Calculated properties

phosphorus substituting for sulfur in a free-standing black-phosphorus-like puckered SnS monolayer
functional: r2SCAN+rVV10 + spin-orbit coupling
remark: such values missed their lab check
(+/0) defect level above the top of the valence band: 0.24 eV
(+/0) defect level below the bottom of the conduction band: 1.55 eV
absolute (+1/0) transition level (vacuum level = 0): -4.72 eV
(0/-) defect level above the top of the valence band: 0.53 eV
(0/-) defect level below the bottom of the conduction band: 1.26 eV
absolute (0/-1) transition level (vacuum level = 0): -4.44 eV

Si3H8 adsorbed on Si-terminated ZrSi2(021) (axes c < a < b)
functional: r2SCAN+rVV10//rev-vdW-DF2
remark: the same calculation in rev-vdW-DF2 missed its lab check on binding energies; a pose with a barely broken bond is lower; some starts fell apart, so it may be short-lived
harmonic ΔG_ads at 200 °C, 10 Pa: 0.58 eV
harmonic ΔG_ads at 300 °C, 10 Pa: 0.86 eV
harmonic ΔG_ads at 400 °C, 10 Pa: 1.13 eV

SiOCN (amorphous, 11 at% H, model formula Si40O40N18C10H14), reaction Si-C + H2O → Si-OH + H-C of one molecule with one Si-C bond, at one 1.88 Å bond picked as typical, with the attacked Si bonded to 2 O, 1 N and 1 C, and the leaving C to 4 Si at angles of 105°, 111° and 122° to the bond
functional: transition-state theory on r2SCAN+rVV10
remark: not checked against measurements; the glass is a bond-switching model; no tunnelling or back reaction
log10(A/s⁻¹) at 25 °C (ZPE term included in A): 14.0
log₁₀ of the elementary-step rate constant in s⁻¹ once the molecule has reached the bond, at 400 °C: -2.3
log10 per-bond rate (s⁻¹, equilibrated with 1 bar of gas, 400 °C): -6.5
log10(A/s⁻¹) at 400 °C (ZPE term included in A): 12.8
log₁₀ of the elementary-step rate constant in s⁻¹ once the molecule has reached the bond, at 900 °C: 3.7
log10 per-bond rate (s⁻¹, equilibrated with 1 bar of gas, 900 °C): -1.4

otherwise clean GaN(11-20) surface, reaction H2(g) + Cl* → H* + HCl(g) (exchange with a surface group; the molecule's H atom bonds to the surface group's Cl atom, and the rest of the molecule stays on the surface) at a surface Ga atom, with an H-terminated N neighbour, 1.14 nm² supercell
functional: r2SCAN+rVV10
remark: not checked against measurements; the saddle covers only part of the step
forward reaction barrier from the adsorbed state: 1.28 eV
ΔE‡ measured from the infinitely separated reactants: 1.08 eV
reverse activation energy from an intermediate: 0.87 eV
energetic span of the reaction path, desorption included (largest rise from any state to a later one): 1.40 eV

slab model of the orthorhombic Pca21 ZrO2 (011) surface (free-standing, 8 cation layers), polar axis along c, 2 H2O adsorbed on each surface and 1 H⁺ transferred from the positive to the negative surface per 38 Å² cell
functional: r2SCAN+rVV10
remark: not checked against measurements
interplanar spacing of cation planes 7 and 8, indexed from the surface the polarization points toward: 1.712 Å

one extra Ca atom in organosilicate glass (SiCOH) with a 1:1 methyl:Si ratio, charge state +1, averaged over the lowest-energy site in each cell
functional: r2SCAN meta-GGA
remark: the glass is a bond-switching model
net atomic charge of Ca from Bader analysis: 1.28 e
spin moment of the whole cell (N↑ − N↓): 1 μB

aqueous cleavage of the Si-Si bond of SiH2(OH)-SiH2CH3 (a cluster model of carbon-doped silicon) by HF, 1 M etchant, 3 more waters treated explicitly, associative channel
functional: ωB97M-V/SMD//B3LYP-D4
remark: this method missed its lab check
Gibbs free energy of activation ΔG‡ at 25 °C for the greatest climb from the reactants or any previously reached minimum: 103.1 kJ/mol
log₁₀(k_TST/s⁻¹) per bond (25 °C, [etchant] = 1 M): -5.3
dilute-limit log k at 25 °C (k = second-order Eyring rate constant per bond in M⁻¹ s⁻¹): -5.3

Al2O3 (space group R-3c), corundum structure, uniaxial compression along [0001], all other stress components relaxed
functional: r2SCAN meta-GGA
compressive load per unit instantaneous area at 12% axial shortening: 57.9 GPa
compressive load per unit instantaneous area at 14% axial shortening: 67.9 GPa
compressive load per unit instantaneous area at 16% axial shortening: 77.8 GPa
compressive load per unit instantaneous area at 18% axial shortening: 87.9 GPa
compressive load per unit instantaneous area at 20% axial shortening: 98.1 GPa
compressive load per unit instantaneous area at 22% axial shortening: 108.7 GPa